First-principles data

Q: What does HISS give for interstitial O near the interface of SiO$_{2}$ on Si$_{0.75}$Ge$_{0.25}$(001) strained to Si (0.8 Å inside the Si$_{0.75}$Ge$_{0.25}$ from interface no. 2, bonded to 2 Si for the 0 charge state, to 2 Si for the -2 charge state) (remark: one site in one model; its rebonding leaves an atom further out short of a bond; the same calculation in HSE06 missed its lab check)?
A: The disproportionation energy U_eff for 2 D^q → D^(q+1) + D^(q−1), q = -1 is -3.99 eV.